Simulation summary

r2SCAN+D3(BJ) predicts that cadmium substituting for silver in AuAgF5 (space group #15) (1 in 4) has a unit-cell parameter a of 6.317 Å, a b of 7.377 Å, a unit-cell edge length c of 8.008 Å, a ⟨d⟩ from the doped site to its 4 NNs of 2.233 Å and a relative change in volume per atom of 1.399 %.
SevenNet-l3i5 (machine-learned potential) gives S substituting for O in La3AlO (space group Pm-3m) (1 in 8) an energy of substitution of 3.19 eV.
r2SCAN+SOC gives a (010)-oriented surface of Ti3AuAl2 (space group #65) (11.7 Å film) a mean density of states in a window of roughly ±0.2 eV centred on E_F of 1.148 states/eV per atom.
HSE06 gives a (100)-oriented surface of AgAl (space group #12) (8.2 Å film) a work function of 4.36 eV.
HSE06 gives a (110) surface slab of ZrO2 (about 7 Å thick) a conduction band minimum below the vacuum level of 1.57 eV.
PBEsol predicts that zirconium substituting for aluminum in Ta4AlC3 MAX phase (25% Zr) has a mean density of states in a window of roughly ±0.4 eV centred on E_F of 0.354 states/eV per atom.
HSE12 gives BaFeRhAs2 (space group #119) a calculated E_gap of 0.00 eV.
HSE06 predicts that a (001)-oriented surface of Pd2NiTe4 (space group #12) (11.6 Å film) has a calculated E_gap of 0.00 eV.
HSE06+D3(BJ) gives a neutral vacant selenium site (site 7 of 7) in Ga4Al4Se7S (space group #156) (48-atom cell) a calculated largest gap near E_F of 1.179 eV and a calculated occupied-unoccupied gap of 1.179 eV.
PET-OMAD-S (machine-learned potential) predicts that the (110) surface of Zr2Al3 (space group P4/m) (14.0 Å film) has a surface energy σ of 2.16 J/m².
M06 gives Ga2B4As3Sb3 (space group #156) a calculated largest gap near E_F of 1.675 eV and a calculated occupied-unoccupied gap of 1.675 eV.
r²SCAN gives a (010)-oriented surface of Zn3S2Te (space group #44) (11.9 Å film) a calculated E_gap of 1.81 eV.